Simulation summary

[PBEsol] BaAu2 (P6/mmm), +0.5% biaxial strain in the (10-10) plane: near-Fermi-level density of states (DOS, window half-width ≈ 0.2 eV) = 0.339 states/eV per atom, avg. Fermi velocity vF = 6.081 10⁵ m/s, directionally averaged bare plasma frequency = 4.223 eV, direction-averaged ρλ = 22.76 10⁻¹⁶ Ω m², E_strain = 0.186 meV per atom, mean in-plane stress σ∥ (positive = tensile) = 0.256 GPa
[PBEsol] hexagonal nickel antimonide, +3% uniaxial strain along [0001]: near-Fermi-level density of states (DOS, window half-width ≈ 0.2 eV) = 0.474 states/eV per atom, avg. Fermi velocity vF = 6.486 10⁵ m/s, directionally averaged bare plasma frequency = 6.462 eV, ħω_p,ab = 6.606 eV, ωp ∥ c = 6.165 eV, direction-averaged ρλ = 9.551 10⁻¹⁶ Ω m²
[PBEsol] rhombohedral In2NP (R3m, #160): near-Fermi-level density of states (DOS, window half-width ≈ 0.2 eV) = 0.129 states/eV per atom
[optB88-vdW] Li2AuGa (F-43m): near-Fermi-level density of states (DOS, window half-width ≈ 0.2 eV) = 0.305 states/eV per atom, avg. Fermi velocity vF = 10.09 10⁵ m/s
[PBEsol] β1-ZnPd: near-Fermi-level density of states (DOS, window half-width ≈ 0.2 eV) = 0.213 states/eV per atom, avg. Fermi velocity vF = 10.86 10⁵ m/s, directionally averaged bare plasma frequency = 7.269 eV, ħω_p,ab = 6.239 eV, ωp ∥ c = 8.983 eV, direction-averaged ρλ = 10.91 10⁻¹⁶ Ω m²
[PBEsol] B2 ScAl (Pm-3m): near-Fermi-level density of states (DOS, window half-width ≈ 0.2 eV) = 0.397 states/eV per atom, avg. Fermi velocity vF = 4.575 10⁵ m/s, directionally averaged bare plasma frequency = 3.495 eV, direction-averaged ρλ = 19.95 10⁻¹⁶ Ω m²
[MS2] HfNb2C (P63/mmc): near-Fermi-level density of states (DOS, window half-width ≈ 0.2 eV) = 0.964 states/eV per atom
[PBEsol] D022 Ni3Nb: near-Fermi-level density of states (DOS, window half-width ≈ 0.2 eV) = 0.414 states/eV per atom, avg. Fermi velocity vF = 4.066 10⁵ m/s, isotropic shear modulus μ (Hill approximation) = 99.63 GPa, Young's modulus (Voigt–Reuss–Hill average) = 261.6 GPa, elastic stiffness c11 = 323.0 GPa, elastic stiffness c12 = 202.3 GPa